Computed values

At the DFT (r2SCAN) level, the Σ65 (810)[001] symmetric tilt grain boundary in diamond-cubic Si (remark: from thin grains and few k-points, so it can be tenths of an eV off) shows a highest occupied level relative to the bulk valence band maximum of -0.02 eV and a lowest empty level relative to the bulk conduction band minimum of 0.01 eV.
According to DFT (r2SCAN), Nb-site Al in amorphous NbN (mean across local environments, one per site) (remark: not checked against measurements; a learned potential made the glass) has a substitution energy (against bulk Al and bulk Nb) of 1.01 eV.
According to transition-state theory on ωB97M(2)//ωB97M-V, the gas-phase reaction InBr3 + HF → InFBr2 + HBr (remark: not checked against measurements; the saddle lies below the separated products; a lower saddle may have been missed; the barrier from the reactants' complex may be much higher) has a log10 of the rate per molecule in s⁻¹ under 100 Pa of the co-reactant (200 °C) of -0.5, a log10 of the rate per molecule in s⁻¹ under 100 Pa of the co-reactant (300 °C) of 0.5 and a log10 of the rate per molecule in s⁻¹ under 100 Pa of the co-reactant (400 °C) of 0.9.
According to DFT (r2SCAN), an H atom (of a hydroxyl; nearest O at 0.973 and 1.97 Å; its O has Ga at 1.92 Å (which has 5 O), Ga at 2.04 Å (5 O)) at interstitial H (charge +1; as a hydroxyl; nearest metals Ga at 2.4 Å, Ga at 2.4 Å, Ga at 2.7 Å, Ga at 2.8 Å and Ga at 3.0 Å) in amorphous InGaO_x (In/Ga = 1/2) (remark: such values missed their lab check, which had only other elements; a learned potential made the glass; includes a lasting rearrangement of the glass) has a quadrupole coupling C_Q of ²H of 0.268 MHz and a field-gradient asymmetry η of 0.05.
At the DFT (LDA) level, wurtzite-structure AlN containing 16.7 at.% zinc and 16.7 at.% silicon relative to total cations (film orientation (0001), +2% biaxial strain, Al<sub>32</sub>Zn<sub>8</sub>Si<sub>8</sub>N<sub>48</sub> simulation cell, one quasi-random structure) (remark: the same calculation in r2SCAN+rVV10 missed its lab check) shows an optical permittivity perpendicular to c of 4.82 and an optical permittivity along c of 4.98.
According to scalar-relativistic PBE0, an isolated pair of neutral Na and Os atoms (lowest electronic state found, relative to the separate atoms) (remark: not checked against measurements; lacks spin-orbit coupling, which matters here) has an interaction energy (0.9 Å apart) of 150.5 eV, an interaction energy (1 Å apart) of 96.82 eV, an interaction energy (1.1 Å apart) of 62.02 eV, an interaction energy (1.2 Å apart) of 40.02 eV, an interaction energy (1.3 Å apart) of 25.83 eV and an interaction energy (1.4 Å apart) of 16.79 eV.
According to rev-vdW-DF2, the reaction (Cp)* + O* → cyclo[CCHCHCHCH]* + OH* on Ru(0001) has a C-H distance in the transition state (breaking bond) of 1.55 Å, a H-O distance in the transition state (forming bond) of 1.18 Å, a magnitude of the transition state's imaginary frequency (rigid slab) of 1293 cm-1, a net Bader charge on the adsorbate in the transition state of -1.11 e and a zero-point correction to the forward barrier of -0.16 eV.
According to RPBE, diffusion of the Si self-interstitial along the (211) twin boundary in C11b MoSi2 (remark: not checked against measurements) has a migration barrier (along [1-20]) of 0.87 eV, a migration barrier (along [21-5]) of 0.87 eV, a migration barrier in the easiest direction minus the bulk's of 0.48 eV and a migration barrier in the easiest direction minus the bulk's, plus the segregation energy of -3.29 eV.